Calculated properties

compound; case; method; remark; ⟨d(O–Si)⟩ over 2 Si neighbors of the defect O [Å]
4H-SiC; chlorine-oxygen pair (Cl_C–O_i), 4H, q = +1, Cs symmetry; PBEsol at r2SCAN's lattice; "the structure may be metastable in r2SCAN; may depend on the cell's size and k-points"; 1.660